- LiCuS [No. 62]: DFT-r2SCAN ΔH$_f$ -0.82 eV/atom
- Rb$_2$CoS$_3$ [No. 12]: DFT-r2SCAN ΔH$_f$ -0.87 eV/atom
- ilmenite CoMnO$_3$, start: r²SCAN: spin-polarised G0W0 from r2SCAN (with PBEsol+U's spin-orbit coupling added) fundamental gap from one-shot GW on top of r2SCAN with SOC included 1.17 eV, CBM spin splitting (G0W0+SOC, r²SCAN starting point) 0.33 eV, spin-orbit-corrected offset of the lowest empty d level above E$_C$ in single-shot GW starting from r2SCAN 0.00 eV
- TlGe$_3$TaO$_9$ [No. 188]: r2SCAN+rVV10 net magnetization 0.00 μB per atom
- AgMgF5 [P-1]: DFT-r2SCAN ρ 4.04 g/cm^3, E$_{compound}$ − E$_{competing}$ phases 21 meV per atom, cohesive energy (E$_{coh}$) 3.57 eV/atom
- TlCrS$_2$ [No. 8]: DFT-PBE net magnetization 0.00 μB per atom; vs measured: TlCrS2 (phase not stated): saturation moment per atom 0.497 μB (powder, 3 K)
- K$_2$Cd(N$_3$)$_4$ [No. 5]: DFT-r2SCAN ε$_∞$ (r2SCAN) 2.72
- Y2UTe6 [Immm]: DFT-PBE V/N 31.7 Å³ per atom
- LaRhH$_6$ [No. 216]: DFT-r2SCAN net magnetization 0.00 μB per atom
- Na$_2$Cu$_2$ZnTe$_3$ [No. 186]: DFT-r2SCAN rigidity modulus 19 GPa, Young's modulus of elasticity 49 GPa
- Na3TiCl6 [Pmma]: DFT-r2SCAN ΔH$_f$ -2.00 eV/atom
- Co2RuPd2 [I4/mmm]: DFT-r2SCAN V/N 13.2 Å³ per atom
- Zr$_2$TiFe$_3$Si$_3$ [No. 46]: DFT-r2SCAN ρ 6.08 g/cm^3, E$_{compound}$ − E$_{competing}$ phases 30 meV per atom, cohesive energy (E$_{coh}$) 5.55 eV/atom, electronic DOS g(E$_F$) 0.44 per eV per atom
- UBr3Cl [Imm2]: r2SCAN+rVV10 ρ 5.75 g/cm^3, E$_{compound}$ − E$_{competing}$ phases 8 meV per atom, cohesive energy (E$_{coh}$) 4.10 eV/atom
- AlF$_3$·H$_2$O [No. 8]: r2SCAN+rVV10 ρ 2.48 g/cm^3, E$_{compound}$ − E$_{competing}$ phases 22 meV per atom, cohesive energy (E$_{coh}$) 4.66 eV/atom
- PtIn$_2$Se$_4$ [No. 12]: DFT-HSE06 calculated E$_g$ (direct) 2.00 eV
- Gd$_3$Ag$_2$Al$_7$ [No. 166]: DFT-r2SCAN bulk modulus B$_0$ 89 GPa
- scandium sesquiselenide [No. 70]: DFT-r2SCAN ΔH$_f$ -1.97 eV/atom
- LaMnCo$_4$ [No. 65]: DFT-PBE ΔH$_f$ 0.01 eV/atom
- BaSrCl$_4$ [No. 26]: r2SCAN+rVV10 net magnetization 0.00 μB per atom
- lutetium orthoarsenate [No. 141]: DFT-HSE06 calculated bandgap 6.03 eV
- K$_2$IrAt$_6$ [No. 128]: r2SCAN+rVV10 ΔH$_f$ -0.62 eV/atom
- BeGeN$_2$ [No. 164]: r2SCAN+rVV10 rigidity modulus 87 GPa, Young's modulus of elasticity 209 GPa
- Li$_2$CoTeO$_6$ [No. 1]: r2SCAN+U (remark: the magnetic order is undecided) largest atomic magnetic moment 0.91 μB, magnetisation μ$_{0M}$ 0.11 T, E(lowest non-FM order) − E(FM) 0.0 meV per magnetic atom